DFT results

GePt<sub>5</sub> (110) (space group No. 12), 13.4 Å slab by DFT-r2SCAN → electronic DOS in a window of about ±0.2 eV centered on the Fermi energy 0.807 states/eV per atom
EuCo2P2 (space group I4/mmm) by HISS → electronic DOS in a window of about ±0.2 eV centered on the Fermi energy 0.297 states/eV per atom, spin polarization ratio near the Fermi energy 13.61 %, highest spin magnetic moment among all atomic sites 6.841 Bohr magnetons